[r2SCAN] SrPdCu in P-6m2: spectral width of the hyperbolic regime = 0.00 eV, mean imaginary dielectric constant ε₂ due to interband transitions at wavelengths of 800 to 2500 nm = 7.8
[r2SCAN] triclinic Yb3Ge8 in P-1, No. 2: wavelength at the reflectance minimum = 740 nm, reflectance at the dip = 48 %
[r2SCAN] cubic zinc hexafluorozirconate: average Bader charge of Zn = 1.58 e, average Bader charge of Zr = 2.91 e, average Bader charge of F = -0.75 e
[r2SCAN] BaLa5S8 in I-4: average Bader charge of Ba = 1.40 e, average Bader charge of La = 1.85 e, average Bader charge of S = -1.33 e
[r2SCAN] orthorhombic Ga2Pd2Ir in Cmmm, No. 65: optical reflectivity R at 450 nm = 41 %, optical reflectivity R at 550 nm = 47 %, optical reflectivity R at 633 nm = 51 %, optical reflectivity R at 650 nm = 52 %
[r2SCAN] Ni6ZnAl5 in Cmmm: wavelength at the reflectance minimum = 490 nm, reflectance at the dip = 35 %
[r2SCAN] Ti2MnCo3 in Cmmm (remark: metallic, and in good metals electrons carry most of the heat): Pugh's ratio B/G = 1.63, speed of longitudinal sound waves = 6.51 km/s, transverse sound velocity = 3.79 km/s, Debye-averaged speed of sound = 4.20 km/s, ΘD = 535 K, glass limit of κ_lat = 1.4 W/(m·K)
[r2SCAN] Cu6AlSn in P-6m2: spectral width of the hyperbolic regime = 0.00 eV, mean imaginary dielectric constant ε₂ due to interband transitions at wavelengths of 800 to 2500 nm = 14
[r2SCAN] SrAg2BSe4 in I222: occupation n_4d per Ag atom = 9.8, Ag 4d-band center vs. EF (occupied states) = -4.05 eV, occupation n_2p per B atom = 2.3, occupation n_4p per Se atom = 4.7, Se 4p-band center vs. EF (occupied states) = -2.78 eV
[r2SCAN+rVV10] monoclinic Au2Ba6HI3 in C2/m, No. 12: shortest Ba–H bond length = 3.10 angstrom, shortest Ba–Au bond length = 3.20 angstrom, shortest Ba–I bond length = 3.64 angstrom
[r2SCAN+rVV10] InBi2 in P21/m: ε2^inter(3 eV) = 16, ε2^inter(5 eV) = 5.0
[r2SCAN+rVV10] orthorhombic MgLa3N in Pmmm, No. 47: optical reflectivity R at 450 nm = 45 %, optical reflectivity R at 550 nm = 54 %, optical reflectivity R at 633 nm = 61 %, optical reflectivity R at 650 nm = 60 %